HSE06//r2SCAN+rVV10 gives the removal of one surface atom as GeBr4(g) on initially bare Si0.5Ge0.5(100)-p(2×2) with buckled dimers after adsorption of 9.8 Br per nm² (1.23 nm² surface cell) (remark: not checked against measurements; a rebuilt layer, which a real surface needn't reach; an upper bound; one random arrangement of the alloy) an energy cost of removal at the easiest site found, with any ligands abstracted from the surface of 2.49 eV.

HSE06 hybrid DFT predicts that the Si-Si pair (Si_Zr–Si_Zr) in monoclinic zirconium(IV) oxide [P21/c] (charge +1, spin 1/2, about C1 symmetry, nucleus: Zr with 7 O at 2.04 to 2.37 Å, 2.16 Å from the atom with the most spin) has a ⁹¹Zr nuclear quadrupole coupling constant (NQCC) of 30.6 MHz, a η_Q of 0.77, an atomic spin population (Voronoi partitioning) of -0.005 electrons, a l = 0 projected spin population in the atom's PAW sphere of -0.001 electrons and a d-orbital spin population in the atom's PAW sphere of -0.004 electrons.

harmonic transition-state theory on optB88-vdW//rev-vdW-DF2 predicts that the reaction Ir(MeCp)(cod)* → Ir(cyclo[CCH2CH2CHCHCH2CH2CH])(MeCp)* + H* on Ir(211) precovered with 7.7 NH per nm² (1.82 nm² cell, cod: 1,5-cyclooctadiene) (remark: the same calculation in rev-vdW-DF2 missed its lab check on clean surfaces' barriers; any barrier to entering the layer is left out; DFT didn't follow the whole path; may be too fast, as any rise to the separated fragments isn't counted) has a log₁₀ of the reaction probability per gas-surface collision at 300 °C, without blocking by the layer of -8.8.

r2SCAN+rVV10 predicts that the reaction Si-O + NH3 → Si-NH2 + H-O of one molecule with one Si-O bond in densified non-crystalline SiO2 (single typical site: bond length 1.62 Å, Si under attack with 4 O neighbors, departing O with 2 Si neighbors and a bond angle of 137°) (remark: barely checked against measurements; the glass is a bond-switching model; probably about 0.2 eV too low, to judge by coupled cluster on molecules; the attacked bond doesn't fully break) has an E_TS (vs. free gas + empty glass) of 2.31 eV.